Task: estimate the r2SCAN+rVV10 result for trigonal CaLaN (No. 156).
Answer: occupied La 5d band center relative to the valence band maximum -2.16 eV, occupied La 4f band center relative to the valence band maximum -2.03 eV, number of electrons in occupied 2p states per N atom 4.1 and occupied N 2p band center relative to the valence band maximum -2.39 eV

Q: What does DFT-r2SCAN give for monoclinic K2Li2US4 (No. 12)?
A: The occupied K 3p band center relative to the valence band maximum is -14.39 eV and the occupied U 5f band center relative to the valence band maximum is -0.88 eV.

Task: estimate the r2SCAN+U result for triclinic CoP2O7 (No. 2).
Answer: occupied Co 3d band center relative to the valence band maximum -3.75 eV, occupied P 3p band center relative to the valence band maximum -5.47 eV and occupied O 2p band center relative to the valence band maximum -3.05 eV

Task: estimate the r2SCAN+rVV10 result for ThBrCl (P3m1).
Answer: occupied Cl 3p band center relative to the valence band maximum -4.93 eV